crystal & functional & remark & E$_{th}$ (thermochemical, 0 K) [eV] \\
\hline
the gas-phase dissociative ionization e⁻ + Pt(CO)2(PH3) → Pt(CO)(PH3)⁺ + CO + 2 e⁻ & PBE0-D3(BJ)//ωB97X-D3(BJ) & not checked against measurements & 9.14 \\
gas-phase dissociative electron attachment e⁻ + Si(OMe)3(OAc) → Si(OMe)2(OAc)⁻ (rearranged) + OCH3 & r²SCAN-D4//ωB97X-D3(BJ) & not checked against measurements & 3.26 \\
electron-impact fragmentation of free [AlI$_{3}$]2 into the AlI$_{3}$⁺ cation and the AlI$_{3}$⁻ anion & ωB97M-V//ωB97X-D3(BJ) & not checked against measurements & 8.81 \\
the gas-phase dissociative electron attachment e⁻ + Si(nPr)(OMe)2 → Si(OMe)2 + nPr⁻ & r²SCAN-D4//ωB97X-D3(BJ) & not checked against measurements & 1.84 \\
gas-phase dissociative attachment (e + Mo(CO)4(PH3) → CO + Mo(CO)3(PH3)⁻) & ωB97M-V//ωB97X-D3(BJ) & not checked against measurements & 0.47 \\
gas-phase ion-pair formation e⁻ + Ta(NtBu)F3 → TaF3⁻ + NtBu⁺ (rearranged) + e⁻ & r²SCAN-D4//ωB97X-D3(BJ) & not checked against measurements & 11.07 \\
gas-phase dissociative ionization e⁻ + SeH(NMe2) → SeH⁺ + NMe2 + 2 e⁻ & ωB97M-V//ωB97X-D3(BJ) & not checked against measurements & 11.75 \\
the gas-phase dissociative ionization e⁻ + ScCp → Sc⁺ + Cp + 2 e⁻ & B2GP-PLYP-D3(BJ)//ωB97X-D3(BJ) & not checked against measurements & 10.01 \\
the gas-phase dissociative electron attachment e⁻ + Ni(C2H4)(CO)2 → Ni(CO)2⁻ + C2H4 & r²SCAN-D4//ωB97X-D3(BJ) & not checked against measurements; the double hybrid and the other functionals disagree & 0.87 \\
electron-impact ion-pair formation from gas-phase CCl$_{2}$Br giving CClBr⁺ and Cl⁻ & ωB97M-V//ωB97X-D3(BJ) & not checked against measurements & 8.30 \\
gas-phase DEA reaction TaOCl + e⁻ → TaO⁻ + Cl & CCSD(T)//ωB97X-D3(BJ) & not checked against measurements; a ground state's spin is unsure; lacks the spin-orbit correction & 3.36 \\
the gas-phase dissociative electron attachment e⁻ + YH2 → YH + H⁻ & ωB97M-V//ωB97X-D3(BJ) & not checked against measurements & 1.81 \\
the gas-phase dissociative electron attachment e⁻ + SnMeBr2 → SnMeBr + Br⁻ & ωB97M-V//ωB97X-D3(BJ) & not checked against measurements & -1.30 \\
dissociative electron ionisation of an isolated TaO$_{2}$Cl molecule giving neutral TaO$_{2}$, Cl⁺ and 2 outgoing electrons & r²SCAN-D4//ωB97X-D3(BJ) & not checked against measurements & 17.61 \\
the gas-phase dissociative electron attachment e⁻ + SiMe(vinyl) → SiMe⁻ + C2H3 & CCSD(T)//ωB97X-D3(BJ) & not checked against measurements & 2.80 \\
the gas-phase dissociative ionization e⁻ + SiCl(OH) → SiCl + OH⁺ + 2 e⁻ & CCSD(T)//ωB97X-D3(BJ) & not checked against measurements & 18.23 \\